Simulation summary

orthorhombic Y₂PtAgGa₄ (Amm2)
functional: r²SCAN
mean atomic volume: 18.6 Å³/atom

cubic Fe₇CoN₂ (Fm3̄m)
functional: r²SCAN
mean atomic volume: 10.8 Å³/atom

Am2Zr2O7 (Fd-3m)
functional: r²SCAN
mean atomic volume: 13.8 Å³/atom

monoclinic Rb₂Nd₂ZrSe₆ (C2/m)
functional: r2SCAN+rVV10
mean atomic volume: 32.8 Å³/atom

Sc5Ru4Pb (P4/mmm)
functional: r²SCAN
mean atomic volume: 17.9 Å³/atom

orthorhombic Ni₅RhPt₆ (Immm)
functional: r²SCAN
mean atomic volume: 13.4 Å³/atom

tetragonal LaY₂ZrO (P4/mmm)
functional: r²SCAN
mean atomic volume: 23.8 Å³/atom

monoclinic CaPH (P2₁/m)
functional: r²SCAN
mean atomic volume: 17.8 Å³/atom

monoclinic Nd₅Tc₂O₁₂ (C2/m)
functional: r²SCAN
mean atomic volume: 14.5 Å³/atom

C20H8F12N2O8Ru2 (P-1)
functional: r2SCAN+rVV10
mean atomic volume: 11.5 Å³/atom

rhombohedral Sc₂Co₂Ni₁₅ (R3̄m)
functional: r²SCAN
mean atomic volume: 11.8 Å³/atom

hexagonal YMg₁₄Ga (P6̄m2)
functional: r²SCAN
mean atomic volume: 22.9 Å³/atom